Calculated properties

Q: What does PBEsol+DMFT give for Hf2VCN2 (space group Cm) (on the lattice of Nb2VCN2)?
A: The calculated energy gap is 0.0 eV.

Task: estimate the HSE06 result for ScRhPtPd (space group Pmmm).
Answer: calculated energy gap 0.0 eV

Task: estimate the HSE06 result for MoPt3Cu2 (space group P4/mmm).
Answer: E_f -0.3 eV per atom

Task: estimate the PBEsol result for P2Te5 (space group Fdd2) (remark: doubtful).
Answer: ε∞ (isotropic average) 14.39 and zero-frequency electronic refractive index (directional average) 3.793

Task: estimate the r2SCAN+rVV10 result for TlPbFCl2 (space group P21/m).
Answer: me* 0.57 m_0

Q: What does r2SCAN give for NbZn2Si (space group P4/mmm)?
A: The mean density of states in a window of roughly ±0.2 eV centred on EF is 0.487 states/eV per atom, the mean Fermi speed is 5.812 10⁵ m/s, the Drude plasma energy ħω_p averaged over directions is 6.444 eV, the unscreened plasma energy in the basal plane is 6.946 eV, the intraband plasma frequency ωp (E ∥ c) is 5.298 eV and the orientation-averaged ρλ product is 8.644 10⁻¹⁶ Ω m².

Q: What does HSE06 give for RuPt2CuAl2 (space group P-4m2)?
A: The calculated energy gap is 0.0 eV.

Task: estimate the PBEsol result for cubic MgTi2O4 (+3% biaxial strain parallel to (110)).
Answer: lowest optical phonon frequency at Γ (imaginary shown as negative) 174.4 cm^-1